1. wurtzite GaN (P63mc), Fe on Ga's site next to interstitial F, net spin 3 μB at charge +1 and 4 μB at charge 0, in a metastable form at charge +1: r2SCAN meta-GGA (remark: the same atoms are lower as another defect; the pair isn't bound at some charges; one charge would lose its carrier to a band; such energies were too low in their lab check) vertical emission energy if radiative (electron capture at charge +1) 2.17 eV, vertical photoionization energy (hole release from charge +1) 0.20 eV
2. beta-gallia (C2/m), Al_Ga-Sn_Ga associate, charge +1, on the Ga site with 6 O at 1.94 to 2.07 Å, atom: Al with 6 O at 1.86 to 2.05 Å, part of the defect: HSE06 ΔSCF on r2SCAN geometries (remark: such values missed their lab check, which had only other elements) core-level Al 2p binding-energy shift (relative to Al on Ga's site at charge 0) 0.47 eV